First-principles data

HSE predicts that tetragonal Mg2Sn2S3Te (P4mm) has a calculated bandgap energy of 0.00 eV.
BLYP gives the (001) surface of LaNiAu2 (Cmcm) (15.0 Å film) a calculated bandgap energy of 0.00 eV.
HSE predicts that Pt substituting for B in BN (F-43m) (1 in 27) (remark: doubtful: differences from other cells or methods may come from unequal k-meshes, smearings or other settings) has a maximum spin magnetic moment on a single atom of 0.952 μB.
HISS predicts that the monoclinic Sn2Mg2GeO8 (100) surface (C2/m) (film thickness 10.0 Å) has an ionization energy of 8.25 eV.
r2SCAN+SOC predicts that the (11-20) surface of SrCuP (P-6m2) (10.1 Å film) has an ionization energy of 3.17 eV.
r²SCAN gives cubic Na4BrI3 (Pm-3m) an a of 6.340 angstrom.
BEEF-vdW gives a neutral Zr-on-Au antisite (site 1 of 2) in Zr3Ti3Au2 (Pmm2) (32-atom cell) an electronic density of states near the Fermi level (within about 0.4 eV) of 1.237 states/eV per atom.
MS0 predicts that neutral V_Pd (12-fold site) in orthorhombic Al2Pd5Np (Fmmm) (32 atoms/cell) has an electronic density of states near the Fermi level (within about 0.4 eV) of 0.680 states/eV per atom, a net μ_spin per cell of 0.036 μB and a maximum spin magnetic moment on a single atom of 3.166 μB.
PBEsol+D3(BJ) predicts that the orthorhombic SiGeO4 (010) surface (Cmmm) (film thickness 9.2 Å) has a CBM depth below vacuum of 5.63 eV.
GGA-PBEsol gives the tetragonal MoW5Ta4 (110) surface (P4/mmm) (film thickness 4.5 Å) an electronic density of states near the Fermi level (within about 0.2 eV) of 1.353 states/eV per atom.
SCAN+rVV10 predicts that the monoclinic Au6RhZr2 (010) surface (C2/m) (film thickness 3.8 Å) (remark: doubtful: it includes the strain energy of another functional's geometry) has a γ_surf of 1.68 J m⁻².
rVV10 gives V2Sn2SSe7 (Cm) a ΔHf of -0.44 eV per atom.
HISS gives the hexagonal Zn3Ta (10-11) surface (P63/mmc) (film thickness 9.4 Å) an electronic density of states near the Fermi level (within about 0.2 eV) of 0.447 states/eV per atom.
HSE gives the orthorhombic W4TaTi3 (010) surface (Cmm2) (film thickness 9.0 Å) a work function Φ of 4.84 eV.
r²SCAN predicts that Ru4Ni (Immm) has a mean atomic volume of 13.0 Å³ per atom.
GGA-PBEsol gives tetragonal MoBa2O4 (I4/mmm) a ΔHf of -2.55 eV per atom.